DFT (PBE) predicts that Li2NiZrO4 (space group P4/mmm) has a mean atomic volume of 9.5 Å3/atom.
DFT (PBE) gives Pb2ScTaO6 (space group R3) a mean atomic volume of 13.9 Å3/atom.
r2SCAN+U gives cobalt iron oxide (CoFe5O8) (space group Pmna, no. 53) a mean atomic volume of 10.7 Å3/atom.
r2SCAN meta-GGA predicts that barium magnesium uranium oxide (Ba2MgUO6) (space group Fm-3m, no. 225) has a mean atomic volume of 14.8 Å3/atom.